Calculated properties

At the MACE-MPA-0 (machine-learned potential) level, Sc2BaSnO6 in R3 shows an elastic stiffness coefficient c44 of 45.55 GPa, a ν (Hill average) of 0.299, a longitudinal wave speed cL in a polycrystal of 6.187 km/s, a vt (polycrystal) of 3.313 km/s and a Debye temperature from elastic wave velocities of 457.9 K. At the PET-OMat-S (machine-learned potential) level, MgTaAu2 in I4/mmm shows an elastic stiffness coefficient c44 of 66.11 GPa and a ν (Hill average) of 0.359. According to PET-OMAD-S (machine-learned potential), Ir2PtAl4 in R-3m has an elastic stiffness coefficient c44 of 75.80 GPa, a ν (Hill average) of 0.296, a longitudinal wave speed cL in a polycrystal of 5.143 km/s, a vt (polycrystal) of 2.766 km/s and a Debye temperature from elastic wave velocities of 373.9 K. At the PET-OMAD-S (machine-learned potential) level, Nb5W3 in P4/mmm shows an elastic stiffness coefficient c44 of 48.85 GPa, a ν (Hill average) of 0.372, a longitudinal wave speed cL in a polycrystal of 4.595 km/s, a vt (polycrystal) of 2.075 km/s and a Debye temperature from elastic wave velocities of 272.0 K. According to SevenNet-l3i5+D3(BJ) (machine-learned potential), In2Ga4PSb5 in P3m1 has an elastic stiffness coefficient c44 of 14.40 GPa, a ν (Hill average) of 0.321, an estimated Vickers hardness (empirical correlation) of 2.607 GPa, a longitudinal wave speed cL in a polycrystal of 3.447 km/s, a vt (polycrystal) of 1.770 km/s and a Debye temperature from elastic wave velocities of 192.5 K. At the MACE-MPA-0 (machine-learned potential) level, Zr2PdCu3In2 in P-4m2 shows an elastic stiffness coefficient c44 of 75.52 GPa, a ν (Hill average) of 0.314, a longitudinal wave speed cL in a polycrystal of 4.724 km/s, a vt (polycrystal) of 2.458 km/s and a Debye temperature from elastic wave velocities of 317.5 K. At the PET-MAD-S 1.6 (machine-learned potential) level, BaMgAg in I4/mmm shows an elastic stiffness coefficient c44 of 16.93 GPa, a ν (Hill average) of 0.301, a longitudinal wave speed cL in a polycrystal of 3.009 km/s, a vt (polycrystal) of 1.606 km/s and a Debye temperature from elastic wave velocities of 169.8 K. At the PET-MAD-S 1.6 (machine-learned potential) level, Mg5STe4 in R3m shows an elastic stiffness coefficient c44 of 11.11 GPa, a ν (Hill average) of 0.339, a longitudinal wave speed cL in a polycrystal of 3.984 km/s, a vt (polycrystal) of 1.968 km/s and a Debye temperature from elastic wave velocities of 208.8 K.